{"compound": "monoclinic Cu6Au3Ga", "space_group": "P2_1/m, no. 11", "method": "r2SCAN", "maximum ρλ over the transport axes [×10⁻¹⁶ Ω m²]": 12.0}
{"compound": "tetragonal MgCuAgAu", "space_group": "P4/nmm, no. 129", "method": "r2SCAN", "maximum ρλ over the transport axes [×10⁻¹⁶ Ω m²]": 10.2}
{"compound": "Ca3NiAl3Ge2", "space_group": "P-62m", "method": "r2SCAN", "maximum ρλ over the transport axes [×10⁻¹⁶ Ω m²]": 30.0}
{"compound": "rhombohedral Sr2Cu15Ga2", "space_group": "R-3m, no. 166", "method": "r2SCAN", "maximum ρλ over the transport axes [×10⁻¹⁶ Ω m²]": 14.8}
{"compound": "Ca2Rh4PtB4", "space_group": "Fmmm", "method": "r2SCAN", "maximum ρλ over the transport axes [×10⁻¹⁶ Ω m²]": 80.6}
{"compound": "orthorhombic CaFe2PN", "space_group": "Cmcm, no. 63", "method": "r2SCAN", "maximum ρλ over the transport axes [×10⁻¹⁶ Ω m²]": 294}
{"compound": "tetragonal Y3ScAg4", "space_group": "P4/mmm, no. 123", "method": "r2SCAN", "maximum ρλ over the transport axes [×10⁻¹⁶ Ω m²]": 16.6}
{"compound": "monoclinic copper(I) selenide", "space_group": "C2/m, no. 12", "method": "r²SCAN+rVV10", "maximum ρλ over the transport axes [×10⁻¹⁶ Ω m²]": 129}
{"compound": "rhombohedral SrPtZn2", "space_group": "R3m, no. 160", "method": "r2SCAN", "maximum ρλ over the transport axes [×10⁻¹⁶ Ω m²]": 27.0}
{"compound": "tetragonal Sr8Bi5Se", "space_group": "I-4, no. 82", "method": "r²SCAN+rVV10", "maximum ρλ over the transport axes [×10⁻¹⁶ Ω m²]": 62.9}
{"compound": "tetragonal YAu8", "space_group": "I4/mmm, no. 139", "method": "r2SCAN", "maximum ρλ over the transport axes [×10⁻¹⁶ Ω m²]": 16.9}
{"compound": "triclinic Cu7Zn4Ge", "space_group": "P-1, no. 2", "method": "r2SCAN", "maximum ρλ over the transport axes [×10⁻¹⁶ Ω m²]": 11.2}
{"compound": "tetragonal ordered Mg0.5Zn0.5Ni", "space_group": "P4/mmm, no. 123", "method": "r2SCAN", "maximum ρλ over the transport axes [×10⁻¹⁶ Ω m²]": 18.2}
{"compound": "tetragonal ordered Hf3In0.5Al0.5", "space_group": "P4/mmm, no. 123", "method": "r2SCAN", "maximum ρλ over the transport axes [×10⁻¹⁶ Ω m²]": 17.9}
{"compound": "hexagonal GdCuPb", "space_group": "P6_3mc, no. 186", "method": "r2SCAN", "maximum ρλ over the transport axes [×10⁻¹⁶ Ω m²]": 129}
{"compound": "orthorhombic NbCuZnAl", "space_group": "Pmmm, no. 47", "method": "r2SCAN", "maximum ρλ over the transport axes [×10⁻¹⁶ Ω m²]": 18.9}
{"compound": "orthorhombic Sr2NiPdIn4", "space_group": "Amm2, no. 38", "method": "r2SCAN", "maximum ρλ over the transport axes [×10⁻¹⁶ Ω m²]": 24.7}
{"compound": "rhombohedral BaCu3S3", "space_group": "R-3, no. 148", "method": "r2SCAN", "maximum ρλ over the transport axes [×10⁻¹⁶ Ω m²]": 101}
{"compound": "Ti2FeNiIr2Al2", "space_group": "P-4m2", "method": "r2SCAN", "maximum ρλ over the transport axes [×10⁻¹⁶ Ω m²]": 23.1}
{"compound": "La3Co4Zn2", "space_group": "C2/m", "method": "r2SCAN", "maximum ρλ over the transport axes [×10⁻¹⁶ Ω m²]": 64.0}
{"compound": "orthorhombic KPdPu2Se4", "space_group": "Cmcm, no. 63", "method": "r²SCAN+rVV10", "maximum ρλ over the transport axes [×10⁻¹⁶ Ω m²]": 615, "spin polarization of the current [%]": 17}
{"compound": "Cr3Ir5", "space_group": "Amm2", "method": "r2SCAN", "maximum ρλ over the transport axes [×10⁻¹⁶ Ω m²]": 11.9, "spin polarization of the current [%]": 16}
{"compound": "Mg4In5Sn2", "space_group": "P2/m", "method": "r2SCAN", "maximum ρλ over the transport axes [×10⁻¹⁶ Ω m²]": 14.2}
{"compound": "tetragonal Sc5P4S", "space_group": "I4/m, no. 87", "method": "r2SCAN", "maximum ρλ over the transport axes [×10⁻¹⁶ Ω m²]": 27.9}
{"compound": "orthorhombic Y2ScRhAl3Si2", "space_group": "Amm2, no. 38", "method": "r2SCAN", "maximum ρλ over the transport axes [×10⁻¹⁶ Ω m²]": 35.8}
{"compound": "orthorhombic Y2Cu5Ga3", "space_group": "Ibam, no. 72", "method": "r2SCAN", "maximum ρλ over the transport axes [×10⁻¹⁶ Ω m²]": 16.8}
{"compound": "tetragonal BaAlBi2", "space_group": "P4/nmm, no. 129", "method": "r²SCAN+rVV10", "maximum ρλ over the transport axes [×10⁻¹⁶ Ω m²]": 66.4}
{"compound": "Mg2Al", "space_group": "Cmcm", "method": "r2SCAN", "maximum ρλ over the transport axes [×10⁻¹⁶ Ω m²]": 9.95}
{"compound": "monoclinic Mn2PaSe6", "space_group": "C2/m, no. 12", "method": "r²SCAN+rVV10", "maximum ρλ over the transport axes [×10⁻¹⁶ Ω m²]": 106, "spin polarization of the current [%]": 100}
{"compound": "orthorhombic Hf2ZrIn3", "space_group": "Cmmm, no. 65", "method": "r2SCAN", "maximum ρλ over the transport axes [×10⁻¹⁶ Ω m²]": 16.0}
{"compound": "MnInTiS3", "space_group": "Cmcm", "method": "r2SCAN", "maximum ρλ over the transport axes [×10⁻¹⁶ Ω m²]": 154}
{"compound": "rhombohedral Ag6MnBr12", "space_group": "R-3, no. 148", "method": "r²SCAN+U+rVV10", "maximum ρλ over the transport axes [×10⁻¹⁶ Ω m²]": 122, "spin polarization of the current [%]": -6}